Computed values

compound & symmetry & functional & reflectance at 555 nm [%] & contrast of the reflectance between polarisations at 555 nm [points] \\
\hline
ScRe2 & P63/mmc & DFT-r2SCAN & 63 & 3 \\